{"compound": "Mo(110), with half a layer of O in threefold hollows (2×1)", "system": "surface Mo atom (bonded to H, O and 10 Mo, and to S of the adsorbate; 1.1 Å below the adsorbate-free surface's top heavy atom) beside reacted EtSH (split into C2H5S (on Mo) and H (on Mo)), coverage 0.89 per nm²", "method": "RPBE ΔSCF on r²SCAN+rVV10 geometries", "remark": "its lab check passed, but had no case like this; other products may be lower", "Mo 3d5/2 BE (vs. EF, one-point calibration to experiment) [eV]": 228.10, "Mo 3d5/2 CLS relative to the substrate component [eV]": 0.21}